According to r2SCAN+rVV10, delta-Ni$_3$Nb has a calculated VBM–CBM gap of 0.0 eV.

At the DFT (r2SCAN) level, triclinic In$_4$AlGaAs$_4$Sb$_2$ [P1, #1] shows a calculated VBM–CBM gap of 0.2 eV.

According to DSH, TiMg$_6$O$_8$ [#225] (+0.75% [001] uniaxial strain) has a calculated VBM–CBM gap of 7.7 eV.

According to HSE12, Zr$_2$SrBaO$_6$ [#44] has a calculated VBM–CBM gap of 5.5 eV.

At the HSE06+D3(BJ) level, HfSeS [P2/m] shows a calculated VBM–CBM gap of 1.3 eV.

According to hybrid DFT (HSE06), Sc$_2$GeS [#166] has a calculated VBM–CBM gap of 0.0 eV.

According to HISS, AgPd$_2$Sb [#225] has a calculated VBM–CBM gap of 0.0 eV.

At the HISS level, Hf2ZrAl [P4/mmm] shows a calculated VBM–CBM gap of 0.0 eV.

According to LAK, V$_2$NbC [#63] has a calculated VBM–CBM gap of 0.0 eV.

At the HLE17 level, PbSc2S4 [R-3m] shows a calculated VBM–CBM gap of 1.7 eV.

According to AM05, PtV$_4$ [#12] has a calculated VBM–CBM gap of 0.0 eV.

According to M06-2X, ordered ZnS$_{0.75}$Se$_{0.25}$ [#31] has a calculated VBM–CBM gap of 6.0 eV.

At the DFT (r2SCAN) level, AlNi$_2$ [#140] (at a pressure of 8 GPa) shows a calculated VBM–CBM gap of 0.0 eV.

At the hybrid DFT (HSE06) level, W2ZnO4 [Fd-3m] (-0.75% biaxial strain in the (111) plane) shows a calculated VBM–CBM gap of 0.0 eV.

According to hybrid DFT (HSE06), HgSiF$_6$ [#148] has a calculated VBM–CBM gap of 5.3 eV.

At the TM level, ZnPtSc [#107] shows a calculated VBM–CBM gap of 0.0 eV.

At the HSE06+D3(BJ) level, ordered ZrSe$_{0.75}$S$_{1.25}$ [#8] shows a calculated VBM–CBM gap of 1.1 eV.

At the DFT (r2SCAN) level, ZnLiAsO$_4$ [#82] shows a calculated VBM–CBM gap of 3.9 eV.

In experiments on unstrained Al (Fm-3m), the band gap is 0 eV (a metal, no gap). At the DFT (PBEsol) level, face-centered cubic Al (+1.12% [001]/[110] shear strain) shows a calculated VBM–CBM gap of 0.0 eV.

At the hybrid DFT (HSE06) level, SrHSI [#186] (same cell size and shape as SrHSBr) shows a calculated VBM–CBM gap of 4.9 eV.

According to hybrid DFT (HSE06), Mg5ZnO6 [P4/mmm] (at 6 GPa) has a calculated VBM–CBM gap of 4.9 eV.

At the hybrid DFT (HSE06) level, AuGaIn$_2$O$_6$ [#2] shows a calculated VBM–CBM gap of 3.0 eV.

According to DD-RSH-CAM, Ca4PCl5 [C2/m] (on the lattice of Ca4PBr5) has a calculated VBM–CBM gap of 4.4 eV.

At the HSE06+D3(BJ) level, Sn$_2$GeS$_2$Se$_4$ [#156] shows a calculated VBM–CBM gap of 0.6 eV.

According to hybrid DFT (HSE06), K2SnHfSe4 [P2/m] (+3.38% shear strain between [100] and [010]) has a calculated VBM–CBM gap of 0.6 eV.

According to vdW-DF3-opt1, ordered Ga$_{0.4}$Al$_{0.6}$Sb [#119] has a calculated VBM–CBM gap of 0.6 eV.

Measurements on CdSe0.4Te0.6 (alloy) find a band gap of 1.32 eV (minimum of gap versus composition). According to hybrid DFT (HSE06), ordered CdSe$_{0.4}$Te$_{0.6}$ [#160] has a calculated VBM–CBM gap of 1.1 eV.

According to r2SCAN+D3(BJ), In4AsP3 [Pm-3m] (+2% uniaxial strain along [110]) has a calculated VBM–CBM gap of 0.0 eV.

According to DD-r2SCANH, Cs2La2ZnCdTe6 [Amm2] has a calculated VBM–CBM gap of 3.0 eV.

At the hybrid DFT (HSE06) level, PdPtMgSi [#47] shows a calculated VBM–CBM gap of 0.0 eV.

At the PBEsol+SOC level, CuNiCo [#99] shows a calculated VBM–CBM gap of 0.0 eV.

At the DD-r2SCANH level, Sn$_2$HfS$_6$ [#148] (at a pressure of 2 GPa) shows a calculated VBM–CBM gap of 1.5 eV.